{"compound": "NaBaHfNbO6", "space_group": "F-43m, #216", "method": "DFT (r2SCAN)", "remark": "doubtful", "directionally averaged hole effective mass (harmonic mean) [m₀]": 1.480}